single Mo adatom on Cu(100) with In in a quarter of its top layer
functional: transition-state theory on r²SCAN+rVV10
remark: not checked against measurements; the adatom is metastable, as it's lower once it enters or rearranges the surface; the adatom is partly embedded, or the surface buckles under it; functionals disagree on its spin; the added element's arrangement is assumed
hopping rate per path in the easiest direction at 25 °C: 1.2e+06 s⁻¹
hopping rate per path in the easiest direction at 100 °C: 2.2e+07 s⁻¹
hopping rate per path in the easiest direction at 250 °C: 6e+08 s⁻¹
hopping rate per path in the easiest direction at 400 °C: 3.7e+09 s⁻¹